[r2SCAN+rVV10] Ta3Br7 in Cmce: dNN(Ta–Br) = 2.58 Å
[r2SCAN] Cs4Rb2Zn2O5 in C2/m: dNN(Zn–O) = 1.88 Å, dNN(Rb–O) = 2.74 Å, dNN(Cs–O) = 2.91 Å
[r2SCAN+rVV10] Ba4GeAs4 in P42/nmc: dNN(Ge–As) = 2.49 Å, dNN(Ba–Ge) = 3.30 Å
[r2SCAN+rVV10] CsRb2HTe in P4/mmm: dNN(Rb–H) = 2.81 Å, dNN(Cs–H) = 2.87 Å, dNN(Cs–Te) = 3.97 Å
[r2SCAN+rVV10] Li2CaGeCl6 in C2/c: dNN(Li–Cl) = 2.33 Å, dNN(Ge–Cl) = 2.43 Å, dNN(Ca–Cl) = 2.70 Å
[r2SCAN] Ca4Au5Ge2 in P2/m: smallest germanium–germanium separation d_min = 2.44 Å, dNN(Au–Ge) = 2.60 Å, smallest gold–gold separation d_min = 2.79 Å, dNN(Ca–Au) = 3.01 Å
[r2SCAN] Ti6Ga5Al in C2/m: dNN(Ga–Al) = 2.76 Å, smallest titanium–titanium separation d_min = 2.78 Å, smallest gallium–gallium separation d_min = 2.79 Å
[r2SCAN+rVV10] AuS2Br2 in P-1: smallest sulfur–sulfur separation d_min = 1.97 Å, dNN(Au–S) = 2.36 Å, dNN(Au–Br) = 2.44 Å